[DFT (LDA)] MoW2ZrSe7S [Pm] (remark: doubtful: it includes the strain energy of another functional's geometry): energy relative to the composition-weighted average of ZrW2MoS8 and ZrW2MoSe8 in their Pmm2 forms = 6.749 meV per atom